Al₄SiS₄ in I-4 by r²SCAN+rVV10 => magnetic moment 0.00 μB per atom
TlVO₂F₂ in Pmc2₁ by DFT-r2SCAN => magnetic moment 0.00 μB per atom
copper iron indium selenide CuFe₂InSe₄ in I-42m by DFT-r2SCAN => magnetic moment 0.00 μB per atom
LiSc₂Al intermetallic in Fm-3m by DFT-r2SCAN => magnetic moment 0.00 μB per atom
sodium gallium selenide NaGaSe₂ in Fdd2 by r²SCAN+rVV10 => magnetic moment 0.00 μB per atom
calcium nickel beryllium nitride CaNiBeN in P4/nmm by DFT-PBE => magnetic moment 0.00 μB per atom
chromium trioxide in Ama2 by r²SCAN+rVV10 => magnetic moment 0.00 μB per atom
lithium palladium fluoride Li₂PdF₄ in C2/m by DFT-r2SCAN => magnetic moment 0.00 μB per atom
barium actinium tantalum oxide Ba₂AcTaO₆ in R3 by DFT-HSE06 => magnetic moment 0.00 μB per atom
ZrRuSb in P63mc by DFT-r2SCAN => magnetic moment 0.00 μB per atom
potassium strontium zirconium fluoride K₂SrZrF₈ in I4/mmm by DFT-r2SCAN => magnetic moment 0.00 μB per atom
AgHgPS₄ in Pc by DFT-r2SCAN => magnetic moment 0.00 μB per atom
potassium copper telluride KCu₃Te₃ in Pm-3n by r²SCAN+rVV10 => magnetic moment 0.00 μB per atom
Mg₇H₁₂F₂ in P2/m by DFT-HSE06 => magnetic moment 0.00 μB per atom
metaboric acid in Pna2₁ by DFT-r2SCAN => magnetic moment 0.00 μB per atom
rubidium telluride Rb₂Te₃ in Pnma by r²SCAN+rVV10 => magnetic moment 0.00 μB per atom
potassium chromium sulfide KCrS in P4/nmm by DFT-r2SCAN => magnetic moment 0.00 μB per atom
calcium metavanadate in C2/m by r²SCAN+rVV10 => magnetic moment 0.00 μB per atom
barium zirconium selenide Ba₂ZrSe₄ in I4/mmm by r²SCAN+rVV10 => magnetic moment 0.00 μB per atom
neodymium platinum oxide NdPt₂O₄ in I4₁/a by r²SCAN+rVV10 (remark: 4f moments left out) => magnetic moment 0.00 μB per atom
CuCl in I4/m by DFT-r2SCAN => magnetic moment 0.00 μB per atom
sodium hexachloroplumbate in P-31m by r²SCAN+rVV10 => magnetic moment 0.00 μB per atom
Li₃HS in Pm-3m by r²SCAN+rVV10 => magnetic moment 0.00 μB per atom
cesium mercury telluride Cs₂HgTe₂ in I4/mmm by DFT-r2SCAN => magnetic moment 0.00 μB per atom